the first transition state in the aqueous cleavage of the Si-As bond of SiH2(OH)-AsH2 (a cluster model of arsenic-doped silicon) by F⁻ with NH4⁺ (3 further explicit waters, etchant at 1 mol/L, its parts already together, associative path; at this point: Si-F forms) was studied in ωB97M-V/SMD//B3LYP-D4, where its Si-As Wiberg bond order (bond to the leaving group) equals 0.93, its net atomic charge of the silicon centre from intrinsic atomic orbitals equals 0.99 e, its leaving-arsenic IAO charge equals -0.13 e and its Wiberg index of the developing Si···F bond equals 0.20.